When ScSe2S (Cmcm) is calculated with r2SCAN+rVV10, the layer spacing in the crystal is 11.43 Å and the shortest contact between layers is 4.00 Å.

When nitrogen interstitial migration in anatase TiO₂ (+3 charge state) is calculated with r²SCAN (remark: this method missed its lab check), the migration barrier (in all three dimensions) is 1.64 eV.

We ran r²SCAN on the dilute limit of Hf doping in Sc₃Fe₂Si₃ (Cmcm) (remark: it replaces Sc; with a chemical potential of -0.8 eV for the replaced atom) and found that its heat of solution from its element is -0.80 eV.

We ran r²SCAN on the (10-10) surface of LaSeF (P63/mmc) (ending in F (out of LaF) over La (out of LaF) and 2 Se) and found that its surface energy is 0.61 J/m2.

We ran r2SCAN with HSE06 band edges on chlorine replacing oxygen in CsSm(CO₃)₂ (C2/c) (8f site at (0.09, 0.38, 0.1), most favorable growth conditions for the defect) and found that its formation energy with Fermi level in mid gap is 2.96 eV.

When gadolinium replacing nickel in CdI2-type NiO₂ is calculated with r2SCAN+rVV10 with HSE06 band edges, the emission width at 300 K (hole capture at charge -1) is 0.21 eV.

We ran r²SCAN on a (011̄2)-oriented skutterudite Co₂Ge₃S₃ surface (a half layer of S termination above Ge) and found that its work function is 4.73 eV.

When nitrogen replacing selenium in InSbSe (Pm) (on the 1a site, fractional coordinates 0.6, 0, 0.86) is calculated with HSE, the transition level above valence band (0/-1) is 0.27 eV and the transition level below conduction band (0/-1) is 1.09 eV.

When a (1 0 0)-oriented Ba₂SmOsO₆ surface (Fm3̄m) (SmOsO₄ termination above O and, on the other side, O termination above 2 Ba) is calculated with r²SCAN, the mean surface energy is 1.14 J/m², the filled surface states above valence top is 0.45 eV and the mean tensile surface stress averaged over directions is 1.4 N/m.

We ran HSE on a pair made of boron replacing magnesium and boron replacing magnesium in MgO (Fm3̄m) and found that its transition level above valence band (+2/0) is 3.72 eV, its transition level below conduction band (+2/0) is 2.82 eV, its transition level above valence band (0/-1) is 6.30 eV and its transition level below conduction band (0/-1) is 0.24 eV.

We ran r2SCAN with HSE06 band edges on a vacant selenium site in Cu₂MgSiSe₃S (Cm) (on the 2a site, fractional coordinates 0.64, 0, 0.23) and found that its transition level above valence band (+2/0) is 0.49 eV, its transition level below conduction band (+2/0) is 1.72 eV, its transition level above valence band (0/-1) is 1.62 eV, its transition level below conduction band (0/-1) is 0.60 eV, its transition level above valence band (-1/-2) is 1.89 eV and its transition level below conduction band (-1/-2) is 0.32 eV.

We ran r²SCAN on Ca₂CrN₃ (P1̄) and found that its nearest neighbours (Cr–N) is 1.69 Å and its nearest neighbours (Ca–N) is 2.42 Å.